Computed values

Calculations on the reaction Hf(OtBu)4 → Hf(OtBu)3* + OtBu* (Hf(OtBu)4 = tetrakis(tert-butoxo)hafnium) at a full inhibitor layer of ethanol (bound by EtOH → C2H5O* + ½ H2; 4.7 per nm²), less one molecule per cell, on clean (111) surface of copper (lateral cell area: 1.48 nm²) with r2SCAN+rVV10 (remark: includes a rearrangement of the surface; the inhibitors move aside, over an unknown barrier) yield a Bader charge of the reacting Cu atom at the transition state of 0.33 e, a Bader charge of the reacting Hf atom at the transition state of 2.63 e and a Bader charge of the reacting O atom at the transition state of -1.13 e.